First-principles data

At the DFT (PBEsol) level, the indium nickel germanide InNiGe [F-43m, No. 216] shows a volume of 17.2 Å³/atom.
According to DFT (PBEsol), Ca₂Sc₂Sb₂P [I4/mmm, No. 139] has a volume of 26.5 Å³/atom.